Computed values

Within DFT-HSE06, an added O atom (bonded to 2 Si at 1.61 to 1.65 Å with an angle of 138°; 0.7 Å into the Si from the interface) at interstitial O (charge 0; 0.7 Å into the Si from the interface) in a stack of SiO2 film on the Si(110) substrate (remark: one small model of the interface) is found to have an intrinsic-atomic-orbital (IAO) charge of O (ground state) of -0.91 e.
Randomly located nitrogen interstitial defects (N_i) in IrAl (Pm-3m) (defect-to-lattice-site ratio 11.8:100, DFT site search used to set the initial position) was studied in LDA on PBEsol geometries (remark: the interstitials may not be on their most stable site; many interstitials left their starting site; not fully relaxed), where its density of states at the Fermi level equals 0.23 states/(eV atom).
Within RPBE//r2SCAN+rVV10, the etch step (*NH)2(*O)SiF + HF(g) → (*NH)2SiF2 + *OH (HF breaking the Si-O back bond) on Si2N2O (amorphous, surface groups per nm²: 1.7 NH2, 3.4 OH, 3.4 NH) (Si site with initial bond lengths Si–F 1.59 Å, Si–O 1.64 Å, Si–N 1.69 and 1.71 Å, 1.64 Å bond cleaved, 1.18 nm² cell) (remark: r2SCAN+rVV10 missed its lab check on barriers; a higher saddle may lie on the way; its edge-sharing tetrahedra may be unusually reactive; one patch of a glass that a learned potential made; one site of one small amorphous model; the surface is metastable, as it has a lower form) is found to have an activation barrier (from the adsorbed state) of 1.94 eV.
One H2 molecule in amorphous Na2Si2O5 (at one cell's bottleneck, in a ring of 2 Na, 5 Si and 7 O atoms, centred 1.1 Å from the nearest atom of the undisturbed glass, closest contact H to O 2.15 Å) was studied in PBE0-D3(BJ) on r2SCAN+rVV10 geometries (remark: not checked against measurements; a learned potential made the glass; bonds of the glass change; one of the path's saddles is unconfirmed, so the barrier may be too low), where its barrier to permeation (highest point of the easiest path through the glass, relative to the free gas) equals 0.38 eV and its barrier to diffusion (highest point of the easiest path through the glass, relative to the lowest site) equals 0.56 eV.
The removal of one surface atom as SiF(g) on Si(100)-(2×1), with one Br on each dimer atom, after replacing 6.8 Br per nm² by F (1.18 nm² cell) was studied in RPBE//r2SCAN+rVV10 (remark: not checked against measurements; an upper bound), where its removal energy (at the easiest site found, with any ligands taken from the surface) equals 5.12 eV.
a capacitor at V = 0 (film: wurtzite ZnO (0001), both electrodes: VN (111) with N termination) (sharp-interface monodomain model, 8 cation planes, VN (NaCl prototype, Fm-3m) strained to the film's in-plane cell) was studied in r2SCAN+rVV10 (remark: not checked against measurements), where its lower principal strain of the electrode to fit the film (positive if tensile) equals -3.5 % and its higher principal strain of the electrode to fit the film (positive if tensile) equals -3.5 %.
the first transition state in the aqueous oxidation of the Si-H bond of SiH(GeH3)(OH)-H (a cluster model of SiGe) by peracetic acid (3 further explicit waters, etchant at 1 mol/L, multistep oxidation; at this point: Si-O forms and 2 H transfers) was studied in ωB97M-V/SMD//B3LYP-D4, where its Si-H Wiberg bond order (bond to the leaving group) equals 0.88, its intrinsic atomic orbital charge on the central Si equals 0.89 e, its intrinsic atomic orbital charge on the leaving H equals -0.19 e and its Si-O Wiberg bond order (forming bond) equals 0.36.
a single Cu adatom on a 2-ML pseudomorphic Zn film on Cu(100) was studied in r2SCAN+rVV10 (remark: a lower site may have been missed; the adatom is metastable, as it's lower once it enters or rearranges the surface; the adatom is partly embedded, or the surface buckles under it; probably depends on the cell's size; the added element's arrangement is assumed), where its energy change on exchange with a surface atom equals -0.343 eV.
A Zn atom (bonded to 4 O; 3.14 Å from the defect) at an O vacancy (charge 0; the missing O was bonded to 4 Zn; nearest metals Zn at 1.6 Å, Zn at 1.7 Å, Zn at 1.7 Å, Zn at 2.0 Å and Zn at 3.1 Å) in a-Ga-Zn-O (cation ratio Ga:Zn = 1:5) was studied in LAK on r2SCAN geometries (remark: such values missed their lab check; a learned potential made the glass), where its quadrupole coupling C_Q of ⁶⁷Zn equals 23.3 MHz.
The etch step (*Ge)2GeF2 + H(g) → (*Ge)GeHF2 + *Ge• (H• breaking the Ge-Ge back bond; once the site has reacted with 1 F2) on (2×1)-reconstructed Ge(100) surface with each dimer atom capped by a single F (A_cell = 1.28 nm²) was studied in r2SCAN+rVV10, where its zero-point correction to the reaction energy (from the separated reactants to the product) equals 0.20 eV.
Within DFT-r2SCAN, platinum dialuminide (Fm-3m) (fluorite structure, uniaxial compression along [111], other stress components relaxed) (remark: past the first instability in r2SCAN) is found to have a lowest phonon frequency (over a small supercell's wavevectors without the translations, negative if imaginary, at 8% compressive strain) of -0.79 THz, a lowest phonon frequency (over a small supercell's wavevectors without the translations, negative if imaginary, at 14% compressive strain) of -2.37 THz and a lowest phonon frequency (over a small supercell's wavevectors without the translations, negative if imaginary, at 22% compressive strain) of -4.01 THz.
An O atom (bonded to 3 In and 1 Ga; 3.63 Å from the defect) at interstitial H (charge -1; as H on metal; nearest metals In at 1.9 Å, In at 2.0 Å, In at 2.3 Å, Ga at 3.2 Å and In at 3.3 Å) in amorphous In-Ga oxide (In:Ga = 2:1) was studied in DFT-r2SCAN (remark: such values missed their lab check; a learned potential made the glass; usually not the lowest form at this charge), where its quadrupole coupling C_Q of ¹⁷O equals 2.27 MHz and its field-gradient asymmetry η equals 0.82.